{"formula": "Co3 Ir1 Si8", "sg": "R-3m, No. 166", "case": "at 4 GPa", "xc": "LAK", "near-Fermi-level density of states (DOS, window half-width ≈ 0.4 eV) [states/eV per atom]": 0.307}
{"formula": "Sr2MnFeO6", "sg": "P4/mmm", "xc": "GGA-PBEsol", "net magnetization [μB per atom]": 0.67}
{"formula": "Pt1 Se4 Sn1", "case": "ultrathin sheet, in-plane strain: +0.75%, biaxial", "xc": "GGA-PBEsol", "strain energy per atom [meV per atom]": 1.079, "mean in-plane 2D stress (positive = tensile) [N/m]": 0.635}
{"formula": "AlCu", "sg": "P21/m", "case": "+2% biaxial strain in the (010) plane", "xc": "GGA-PBEsol", "remark": "doubtful", "strain energy per atom [meV per atom]": 5.700}
{"formula": "calcite-type cobalt carbonate", "case": "using the MnCO3 cell parameters", "xc": "GGA-PBE", "remark": "without LO-TO splitting", "ω_max(Γ) [cm^-1]": 1296}
{"formula": "Cr2 Hf2 N5 Zr1", "sg": "R3m, No. 160", "xc": "MACE-MPA-0 (machine-learned potential)", "average volume per atom [A^3/atom]": 10.6}
{"formula": "C1 Si1 Sn2", "sg": "R3m, No. 160", "case": "-0.5% equibiaxial strain in (0001)", "xc": "GGA-PBE", "calculated bandgap energy [eV]": 0.00}
{"formula": "Mo2 S7 Se1 W2", "sg": "Pm, No. 6", "case": "-3% [010] uniaxial strain", "xc": "GFN1-xTB (tight binding)", "remark": "doubtful", "electron effective mass [m_e]": 0.96}